{"compound": "a-SiO2 (4.1 OH/nm²)", "system": "band of the umbrella of CH3 bonded to C (mixed with the wag of CH2 bonded to C and N; one mode per cell) at the reacting site after the step O-H* + (O)2Hf(NEtMe)2* → (O)3Hf(NEtMe)* + HNEtMe (earlier: Hf(NEtMe)4 binds at O-H and loses NEtMe as HNEtMe, then the grafted group loses NEtMe as HNEtMe to another O-H), cell area 1.5 nm²", "method": "r2SCAN+rVV10", "remark": "such values missed their lab check in r2SCAN+rVV10; one small patch, and a learned potential made the glass; the product may have lower forms", "ω_harm [cm⁻¹]": 1390}
{"compound": "alpha-SnO", "space_group": "P4/nmm", "system": "In on Sn's site next to In on Sn's site, charge 0", "method": "r2SCAN", "O Bader charge averaged over 2 atoms located 2.8 Å from the center of the defect [e]": -1.30, "O Bader charge averaged over 2 atoms located 2.9 Å from the center of the defect [e]": -1.30, "O Bader charge averaged over 4 atoms located 3.8 Å from the center of the defect [e]": -1.30, "Sn Bader charge averaged over 2 atoms located 3.9 Å from the center of the defect [e]": 1.33, "net Bader charge of one tin atom located 4.6 Å from the centre of the defect [e]": 1.33, "Sn Bader charge averaged over 3 atoms located 4.7 Å from the center of the defect [e]": 1.33}
{"compound": "interstitial N near the interface of amorphous Al2O3 on amorphous InGaZnO4", "system": "1.1 Å into the amorphous InGaZnO4 from interface 1, bonded to 1 Ga + 2 O at charge +3, bonded to 1 Al + 1 Ga + 1 O + 1 Zn at charge -1, Fermi level at the VBM of amorphous InGaZnO4, against N2 molecules", "method": "HSE06", "remark": "one site in one model; not checked against measurements", "ΔE_f, charge state +2 [eV]": -1.17, "ΔE_f, charge state 0 [eV]": 2.97, "ΔE_f, charge state -1 [eV]": 5.59}
{"compound": "IrO2", "space_group": "P42/mnm", "system": "B migration by the interstitial mechanism, at the highest saddle for diffusion along [001], B next to 4 O", "method": "r2SCAN", "energy ħω of the lower of the two B modes transverse to the diffusion path (frozen lattice) [meV]": 86, "higher vibrational energy ħω of B perpendicular to the migration path (host atoms fixed) [meV]": 136}